DFT results

r2SCAN meta-GGA predicts that Cs2MnH9 (space group P6_3/mmc, hexagonal) has an energy required to liberate one H2 molecule of -0.01 eV per molecule and a first-step weight loss due to H2 release of 0.92 %.

r2SCANh gives Sr2RuH6 (space group Fm-3m) an energy required to liberate one H2 molecule of 2.23 eV per molecule and a first-step weight loss due to H2 release of 2.14 %.